DFT results

crystal, space group, case, theory, remark, result, experiment
H2InScTe2, Pmm2, -, SevenNet-l3i5 (machine-learned potential), doubtful: it relaxed to a cell whose proportions differ from the given one's by over 8%, wavenumber of the lowest-lying optical phonon at the Brillouin zone centre (negative if imaginary) 22.29 cm^-1, -
PdSi2Ti, Pmc21, under biaxial strain of -2% in the (010) plane, DFT (PBE), -, maximum distance from Si to its first-shell neighbors 3.017 Å; (010) out-of-plane strain 2.932 %, -
Au2Ga3AlP6, Cm, -, DFT (r2SCAN), -, calculated band gap 0.00 eV, -
AlInSb2, P-4m2, +4.5% [001]/[110] shear strain, SCAN, -, wavenumber of the lowest-lying optical phonon at the Brillouin zone centre (negative if imaginary) 78.54 cm^-1, -
O5Ta2, Pmm2, under biaxial strain of -2% in the (001) plane, DFT (PBE), -, maximum distance from Ta to its first-shell neighbors 2.304 Å; (001) out-of-plane strain 1.418 %, -
Se4SnZr, Cmmm, P = 4.5 GPa, DFT (r2SCAN), -, cell length a 8.821 Å; b lattice parameter 8.927 Å; lattice constant c 3.881 Å; calculated density 5.714 g/cm^3; nearest-neighbor distance averaged over all atoms 2.618 Å; smallest first-neighbour distance of selenium 2.617 Å, -
LiOH, P4/nmm, -, GLLB-SC, -, calculated band gap 8.31 eV, -
BBaF10P, P-62m, "(0001) plane strained biaxially by +1.5%, remaining dimensions unchanged", DFT (PBE), doubtful, mh* (harmonic average over directions) 7.861 m₀, -
InGaNSb, Pmm2, -, DFT (PBEsol), -, wavenumber of the lowest-lying optical phonon at the Brillouin zone centre (negative if imaginary) 71.21 cm^-1, -
CuGaSi, F-43m, -, PET-OMat-S (machine-learned potential), -, volume per atom 16.2 Å^3/atom, -
HfO4Zr, P-4m2, -, revTPSS, -, calculated lowest direct bandgap 4.497 eV, -
S5V2, Pmmn, -, PET-OMat-S (machine-learned potential), -, relative total energy (Cmmm phase taken as zero) -125.5 meV atom⁻¹, -
AsNb, I41md, under biaxial strain of -1% in the (001) plane, PET-OMAD-S (machine-learned potential), -, wavenumber of the lowest-lying optical phonon at the Brillouin zone centre (negative if imaginary) 139.8 cm^-1, -
C14 Laves phase Fe2Ti, P63/mmc, +1% strain applied along the [11-20] axis, DFT (PBEsol), -, average strain perpendicular to the loading direction -0.321 %, -
alpha-MnTe, P63/mmc, "[0001] axis strained by -4.5%, remaining dimensions unchanged", DFT-LDA, -, calculated band gap 0.00 eV, "unstrained MnTe (NiAs type, P63/mmc): band gap = 1.3 eV (bulk crystal)"
Al2FSb, P-6m2, -, rev-vdW-DF2, -, electronic DOS in a window of about ±0.2 eV centered on the Fermi energy 0.420 states/eV per atom, -